DFT results

We ran r2SCAN on beta-Ga2O3 (C2/m) containing 3.2×10²¹ bismuth atoms per cubic centimeter in place of 8.33% of its gallium atoms (neutral dopant in a periodic supercell, site coordinated by 6 O, undoped r2SCAN lattice parameters, without SOC) (remark: not checked against measurements) and found that its mean energy of the Bi p level in the conduction band (above the valence band edge) is 6.44 eV, its bottom of the Bi p level in the conduction band (above the valence band edge) is 5.77 eV, its top of the Bi p level in the conduction band (above the valence band edge) is 7.39 eV, its filling of the Bi p level in the conduction band is 0.0 % and its share on Bi of the Bi p level in the conduction band is 29 %.